DFT results

| formula | space group | case | theory | remark | result |
|---|---|---|---|---|---|
| tetragonal AlAg<sub>11</sub>Li<sub>4</sub> | #139 | (1 1 1) facet | PET-MAD, on structures that it relaxed and DFT didn't | on (111), next to Ag and Li | dissociative adsorption barrier of gas-phase H<sub>2</sub> (MLIP, on MLIP-relaxed structures) 0.76 eV; H<sub>2</sub> dissociation TS energy from a machine-learning potential on structures it optimized 0.76 eV; E<sub>ads</sub>(dissociated H<sub>2</sub>, adjacent fragments, MLIP//MLIP) -0.04 eV |
| rhombohedral CuCo<sub>3</sub>Ge<sub>4</sub> | #146 | (01-12) facet | PET-MAD, on structures that it relaxed and DFT didn't | on the second side of (01−12), next to Co | dissociative adsorption barrier of gas-phase H<sub>2</sub> (MLIP, on MLIP-relaxed structures) 0.09 eV |
| orthorhombic CuAsTe | #62 | (1 0 0) facet | PET-MAD, on structures that it relaxed and DFT didn't | on (100), next to Cu and Te | dissociative adsorption barrier of gas-phase H<sub>2</sub> (MLIP, on MLIP-relaxed structures) 1.35 eV; activation energy for H<sub>2</sub>* dissociation (ML potential energies and geometries) 1.41 eV; H<sub>2</sub> dissociation TS energy from a machine-learning potential on structures it optimized 1.35 eV; E<sub>ads</sub>(dissociated H<sub>2</sub>, adjacent fragments, MLIP//MLIP) 1.32 eV |
| Mn2Pt2Cu3 | C2/m | (31-1) surface | PET-MAD, on structures that it relaxed and DFT didn't | on (31−1), with the saddle 0.80 eV below the gas | dissociative adsorption barrier of gas-phase H<sub>2</sub> (MLIP, on MLIP-relaxed structures) 0.00 eV |